First-principles data

Compound & Theory & Magnitude of the barrier strain [%] \\
\hline
Mg$_{2}$Cd$_{2}$Se$_{3}$Te on −0.3%-strained In$_{2}$PAs (cation first, with As–Be pairs) & DFT (PBEsol) & 2.59 \\
AlGa$_{3}$P$_{4}$/Si with an anion-terminated interface at +1.2% strain & DFT (PBEsol) & 0.977 \\